Calculated properties

* Mo(110) whose terrace holds 0.9 Br atoms per nm², etch step *MoBr2 + *Br → MoBr3(g) (the Mo is an adatom, and takes Br from the terrace), 1.12 nm² supercell: r2SCAN+rVV10 (remark: not checked against measurements; a higher saddle may lie on the way; other bonds change too; the saddle may be that of another motion) energy barrier 0.71 eV, reverse activation energy from the adsorbed products 0.12 eV
* a-SiO$_2$ with F at an areal density of 4.1 × 10¹⁴ cm⁻², etch step (*O)2SiF2 + FNO(g) → (*O)SiF3 + *ONO (FNO breaking the Si-O back bond), 1.45 nm² slab cell, reaction at the Si with starting bonds of 1.56 and 1.58 Å to F and 1.60 and 1.61 Å to O, of which the 1.61 Å one is cleaved: r2SCAN+rVV10 (remark: this method missed its lab check on barriers; a lower path may exist; one patch of a glass that a learned potential made; one site of one small amorphous model; the surface is metastable, as it has a lower form) intrinsic activation barrier (referenced to the adsorbed reactants) 0.36 eV, E(TS) − E(separated reactants) 0.00 eV, reverse barrier height 0.18 eV, largest energy rise from any state to a later one on the reaction profile (overall barrier) 0.36 eV
* H-terminated Si(110) except at the reaction site, reaction B(CH3)3(g) → B(CH3)2* + CH3* (dissociative adsorption) at two bonded surface atoms (bare Si and bare Si), 1.25 nm² supercell: HSE06-D3(BJ)//r2SCAN+rVV10 (remark: r2SCAN+rVV10 missed its lab check on barriers) transition-state energy relative to the adsorbed state 0.26 eV, apparent activation energy (TS relative to the separated reactants) -0.17 eV, activation energy of the reverse reaction 1.88 eV, maximum uphill energy along the reaction pathway, from any state to any later one 0.26 eV
* β-Si3N4(0001) with 6.0 NH2 and 6.0 NH per nm², etch step (*N)2(*NH)Si(NH2) + H2O(g) → (*N)2Si(NH2)(OH)···*NH2 (H2O adding across the Si-N back bond (to *NH)), 1.50 nm² cell: ωB97M-V//r2SCAN+rVV10 (remark: r2SCAN+rVV10 missed its lab check on barriers) ΔE‡ relative to the adsorbed state 2.02 eV, energy of the transition state relative to the isolated reactants 1.63 eV, activation energy of the reverse reaction 0.58 eV
* (111) facet of SrF$_2$, ligand transfer F* + Si(CH3)4 → CH3* + SiF(CH3)3, which hands CH3 to a top Sr atom (originally bonded to 7 F), 1.29 nm² supercell: rev-vdW-DF2//r2SCAN+rVV10 (remark: r2SCAN+rVV10 missed its lab check on barriers) ΔE‡ relative to the adsorbed state 2.55 eV, energy of the transition state relative to the isolated reactants 2.26 eV, reverse activation energy from the adsorbed products 1.16 eV, overall activation barrier including product desorption (maximum energy increase from any state to a subsequent one) 2.55 eV
* bare TiN(100), reaction GaMe3 → GaMe2* + Me* (GaMe3 = trimethylgallium), 1.16 nm² cell: RPBE//r2SCAN+rVV10 (remark: r2SCAN+rVV10 missed its lab check on barriers; the saddle may be that of another motion) ΔE‡ (from the adsorbed state) 1.27 eV, apparent barrier (transition state vs. separated reactants) 1.39 eV
* 4H-SiC(0001) with single-bilayer steps and hydrogen passivation everywhere but the reaction site, reaction CH3* + H* → CH4(g) (recombinative desorption) at an atom of a step's edge and the lower terrace's nearest (C-CH3 and Si-H), 2.62 nm² supercell: HSE06-D3(BJ)//r2SCAN+rVV10 (remark: r2SCAN+rVV10 missed its lab check on barriers; a state with two lone dangling bonds may have a lower, spin-polarized form) activation energy E$_a$ 3.51 eV, reverse activation energy from the adsorbed products 0.98 eV
* amorphous HfO$_2$ surface with an OH density of 6.7 nm⁻², reaction Hf(NEtMe)4 → HfC12H32N4(H)* (in which the surface's O-H bond parts, with what it took from the surface in brackets; Hf(NEtMe)4 = tetrakis(ethylmethylamido)hafnium) at a full inhibitor layer of acetic acid (bound by AcOH + OH* → C2H3O2* + H2O; 6.7 per nm²), less one molecule per cell,, surface cell area 1.19 nm²: ωB97M-V//r2SCAN+rVV10 (remark: not checked against measurements; crowded by its periodic images; one patch of a glass that a learned potential made) ΔE‡ (from the adsorbed state) 0.80 eV
* bare Ru(0001), reaction Hf(NMe2)4 → C8H23HfN4* + H* (by C-H scission; Hf(NMe2)4 = tetrakis(dimethylamido)hafnium), 1.01 nm² cell: RPBE//r2SCAN+rVV10 (remark: r2SCAN+rVV10 missed its lab check on barriers; crowded by its periodic images) ΔE‡ (from the adsorbed state) 0.49 eV, apparent barrier (transition state vs. separated reactants) 0.85 eV
* InP(110) (clean surface), reaction AsH3(g) → AsH2* + H* (dissociative adsorption; AsH2 goes to the In atom and H to the P atom) at two bonded surface atoms (bare In and bare P), cell area 1.47 nm²: RPBE//r2SCAN+rVV10 (remark: r2SCAN+rVV10 missed its lab check on barriers) transition-state energy above the adsorbed reactants 1.04 eV, ΔE‡ relative to separated reactants 0.94 eV, activation barrier for the reverse reaction 1.41 eV
* hydroxylated m-ZrO$_2$($\bar{1}$11) with 4.5 bridging OH/nm², reaction O-H* + HfCpCl3 → O-Hf(C5H5)Cl2* + HCl (HfCpCl3 = trichloro(cyclopentadienyl)hafnium), surface cell area 1.33 nm²: HSE06-D3(BJ)//r2SCAN+rVV10 (remark: r2SCAN+rVV10 missed its lab check on barriers; a higher saddle may lie on the way; an unconfirmed saddle; includes a rearrangement of the surface) ΔE‡ (from the adsorbed state) 1.63 eV
* Si(111)-2×2 with adatoms, otherwise clean, reaction Cl* + H* → HCl(g) (recombinative desorption) at an adatom and the nearest rest atom (Ge-Cl and Ge-H), 1.54 nm² supercell: HSE06-D3(BJ)//r2SCAN+rVV10 (remark: r2SCAN+rVV10 missed its lab check on barriers; its electronic state is in doubt) activation energy E$_a$ 1.84 eV, reverse activation energy from the adsorbed products 0.22 eV
* amorphous Al$_2$O$_3$ surface with an OH density of 7.2 nm⁻², reaction C3H4F3S* + H* → CF3C2H4SH at a full inhibitor layer of CF3C2H4SH (bound by CF3C2H4SH + OH* → C3H4SF3* + H2O; 2.7 per nm²), surface cell area 1.11 nm²: rev-vdW-DF2//r2SCAN+rVV10 (remark: r2SCAN+rVV10 missed its lab check on layers' densities and losses; one patch of a glass that a learned potential made; the slab has a lower form) reaction barrier 0.19 eV, reaction energy with products adsorbed 0.17 eV, ΔE$_{rxn}$ (separated products) 1.12 eV, energy cost of desorbing the volatile by-product 0.95 eV
* otherwise H-passivated Ge(001)-2×1 surface, reaction SiH2Cl* → SiH* + HCl(g) (elimination from an adsorbed fragment; the group's Cl leaves with one of its own H atoms) at the two atoms of one dimer (Ge-SiH2Cl and Ge-H), 2.56 nm² supercell: rev-vdW-DF2//r2SCAN+rVV10 (remark: not checked against measurements) ΔE‡ (from the start of the path) 2.64 eV, reverse activation energy from the adsorbed products 0.32 eV
* amorphous TiO2 with 4.1 OH per nm², carrying the product of O-H* + MoF6 → O-MoF5* + HF (with that O pulled off the surface in the product's settled form), reaction MoOF5* + H2 → MoHF5(OH)*, surface cell area 1.46 nm²: r2SCAN+rVV10 (remark: not checked against measurements; one patch of a glass that a learned potential made; the precursor's own reaction is doubtful; the reference surface relaxed to a lower form) ΔE‡ (from the adsorbed state) 2.18 eV, apparent barrier (transition state vs. separated reactants) 2.15 eV, reaction energy before product desorption, relative to the separated reactants, with the surface annealed 0.94 eV
* pristine C54-TiSi$_2$(001), reaction Ru(acac)2(CO)2 → Ru(acac)2(CO)* + CO* (with further changes of bonds; Ru(acac)2(CO)2 = bis(acetylacetonato)dicarbonylruthenium), surface cell area 1.57 nm²: optB88-vdW//r2SCAN+rVV10 (remark: r2SCAN+rVV10 missed its lab check on barriers; a lower path may exist; a lower, reacted state exists; includes a rearrangement of the surface; the adsorbed molecule has a nearly broken bond; the slab has a lower form) ΔE‡ (from the adsorbed state) 2.35 eV